## HfSiO4-on-silicon system with (001) substrate orientation, O atom (bonded to 2 Si at 1.62 to 1.63 Å with an angle of 124°; 3.0 Å into the amorphous HfSiO4 from the interface) in a stack
HSE06 results
remark: one small model of the interface
ground-state O partial charge from intrinsic atomic orbitals: -0.91 e

## structural model 3 of SiO2 on (001)-oriented Si, O atom (bonded to 2 Si at 1.62 to 1.64 Å with an angle of 131°; 3.9 Å from the defect's centre; 1.7 Å into the Si from the interface) at a regular Si-Si bond with added H (charge 0; spin moment 1 μB; 0.5 Å into the Si from the interface) in a stack
HSE06 results
remark: one small model of the interface; the passivant doesn't stay bonded at the defect; the named bond stays whole, and another breaks
ground-state O partial charge from intrinsic atomic orbitals: -0.92 e

## monoclinic HfO2(001) on amorphous SiO2, O atom (bonded to 4 Hf at 2.07 to 2.30 Å; 2.1 Å from the defect's centre; 5.2 Å into the monoclinic HfO2 from the interface) at interstitial H (charge -1; 4.5 Å into the monoclinic HfO2 from the interface) in a stack
HSE06 results
remark: one small model of the interface
ground-state O partial charge from intrinsic atomic orbitals: -0.77 e

## a-SiO2/a-InGaZnO4 stack (model 2), O atom (bonded to 2 Ga at 1.86 to 1.96 Å and 1 Zn at 1.93 Å; 3.1 Å from the defect's centre; 3.4 Å into the amorphous InGaZnO4 from the interface) at an O vacancy with added 2 F (charge 0; 2.9 Å into the amorphous InGaZnO4 from the interface) in a stack
HSE06 results
remark: one small model of the interface; includes a wider rearrangement of the stack
ground-state O partial charge from intrinsic atomic orbitals: -0.95 e